Calculations on Nb₅SiBi₂ in I4/mcm with r²SCAN yield a density of 10.00 g/cm³, a decomposition energy ΔE_d (compound minus competing phases) of 156 meV/atom, a crystal binding energy relative to isolated atoms of 5.29 eV/atom and a density of states at the Fermi energy of 0.63 per eV per atom.